First-principles data

At the r2SCAN meta-GGA level, Zr₃Cu₄Si₂ (space group P-62m, No. 189) shows a density ρ of 7.01 g/cm^3, an energy above the lowest-energy combination of other phases of -12 meV atom⁻¹, an atomisation energy per atom of 5.22 eV per atom and a DOS at EF of 0.37 per eV per atom.

At the Boltzmann equation in r2SCAN+rVV10 level, CrOF (space group Pmmn) (remark: without scattering by spins) shows a r2SCAN+rVV10 anisotropy ratio (max/min) of the lattice thermal conductivity at 300 K of 14.2, a lattice contribution to the thermal conductivity along the least conducting axis at 300 K, calculated by solving the BTE with the r²SCAN functional of 6.41 W/m·K and a mean κ_lat at T = 300 K obtained by solving the phonon Boltzmann equation with r2SCAN force constants of 47.81 W/m·K.

According to r2SCANh, AlTi₂O₅ (space group Cmc2₁, No. 36) has a maximum atomic magnetic moment μ_max of 0.56 μB, a μ0M of 0.00 T and a magnetic energy difference ΔE = E_other − EFM (lowest-energy other order) of -8 meV per magnetic atom.

At the r2SCAN meta-GGA level, ThSc₄ (space group Cmmm, No. 65) shows a calculated energy gap of 0.00 eV.

At the r2SCANh level, ZnInGaO₄ (space group R3m, No. 160) shows a static dielectric constant κ of 10.2.

At the r2SCANh, of the electrons alone, at long wavelengths level, CaBiTaO₅ (space group P2₁/c, No. 14) shows an optical index n of 2.222 and a double refraction of 0.146.

According to r2SCAN meta-GGA, Y3Pd2Si3 (space group Cmcm) has a density ρ of 5.96 g/cm^3, an energy above the lowest-energy combination of other phases of 3 meV atom⁻¹, an atomisation energy per atom of 5.34 eV per atom and a DOS at EF of 0.30 per eV per atom.

At the r2SCAN meta-GGA level, Ho₆WO₁₂ (space group R-3, No. 148) shows a BTE-calculated LTC along the a axis at 300 K using r2SCAN of 3.78 W/m·K, a κph(300 K) parallel to b from the Peierls–Boltzmann equation at the r²SCAN level of 3.78 W/m·K, a r2SCAN BTE lattice thermal conductivity along c at 300 K of 4.90 W/m·K, a Λ at κ_cum/κL = 0.5 (r2SCAN phonon BTE, 300 K) of 46.4 nm, a Tr(κL)/3 of the isotopically pure material at 300 K (BTE, r2SCAN functional) of 4.16 W/m·K and a relative weight of four-phonon processes in the scattering of heat-conducting phonons at 300 K (r2SCAN Boltzmann transport) of 11.4 %.

In the lab, SrZnSnSe4 (orthorhombic) shows a band gap of 2.14 eV. According to HSE06 hybrid DFT, SrZnSnSe₄ (space group Ama2, No. 40) has a calculated energy gap of 2.69 eV.

At the r2SCAN, with independent particles level, Sc6As5Te (space group C2/m) (gap: HSE06) shows a thickness for OD 3 at 193 nm of 58 nm, a thin-film refractive index (n) at λ = 193 nm of 1.84 and a film k at 193 nm of 1.83.

According to HSE06 hybrid DFT, Y₂Be₂GeO₇ (space group P-42₁m, No. 113) has a calculated energy gap of 6.44 eV.

At the r2SCAN meta-GGA level, the (10-11) surface of YGa3 (space group P63/mmc) (remark: perhaps lowered by a distortion) shows a surface energy σ of 1.08 J m-2.

At the r2SCAN meta-GGA level, Y₃MnCo₈ (space group R3m, No. 160) shows a red-green coordinate a* minus yellow-blue coordinate b* of -3.1.

At the r2SCAN+U level, K₂CeMnO₄ (space group P2/m, No. 10) shows a shear modulus G of 39 GPa and an E-modulus of 102 GPa.

According to r2SCAN meta-GGA, arsenopyrite-type RuSbTe (space group P21/c) has a highest principal lattice thermal conductivity (LTC) at 300 K from an r2SCAN phonon BTE calculation of 18.85 W/m·K.

According to r2SCAN meta-GGA, TbFe₃B₂ (space group P6/mmm, No. 191) has a volume per atom of 11.8 A^3/atom.